Computed values

a shorted capacitor of wurtzite ZnO (0001) between Zr(0001) electrodes, 8 cation planes thick, hcp Zr strained to fit the film, single domain, planes counted from the interface that the polarization points away from / r2SCAN+rVV10 (remark: not checked against measurements; an interface reacted) / out-of-plane polar cation-anion offset in cation plane 7: 0.73 Å / out-of-plane polar cation-anion offset in cation plane 8: -3.47 Å
a shorted capacitor of wurtzite Zn0.67Mg0.33O (0001) between Al-ended CoAl(001) electrodes, 8 cation planes thick, ordered alloy with zigzag chains of the rarer cation, CsCl-type CoAl strained to fit the film, single domain, planes counted from the interface that the polarization points away from / r2SCAN+rVV10 (remark: not checked against measurements; an interface reacted) / out-of-plane polar cation-anion offset in cation plane 7: 0.58 Å / out-of-plane polar cation-anion offset in cation plane 8: -0.03 Å